Calculations on delafossite AgAlO2 (space group No. 166) with LC-ωPBE yield a calculated smallest direct gap of 9.108 eV.
Calculations on Ta5Ni (space group No. 12) with PET-OMat-S (machine-learned potential) yield a volume of 17.1 Å³/atom.